Simulation summary

* IrF6 on the Al/Ir-terminated IrAl(110) surface at an initial Ir adatom coverage of 15.6 nm⁻², slab area 1.02 × 10⁻¹⁴ cm² per cell: rev-vdW-DF2 shortest adsorbate-to-substrate F–Ir bond distance 2.11 Å, length of the longest Ir-F bond within the adsorbed species 2.01 Å